Simulation summary

LDA predicts that GaAlP2 in R3m (-2.4% biaxial strain in the (0001) plane) has an energy relative to the unstrained cell of 15.05 meV/atom and a mean in-plane stress, positive in tension of -5.227 GPa.
AM05 predicts that Ti2TaN3 in #71 has a volume of 9.7 Å³/atom.